Simulation summary

With r2SCAN, we obtain for a neutral Se-on-S antisite defect (site 1 of 3) in WNbS₃Se (P3m1, #156) (24 atoms/cell) (remark: doubtful) an electronic DOS in a window of about ±0.4 eV centered on the Fermi energy of 0.376 states/eV per atom.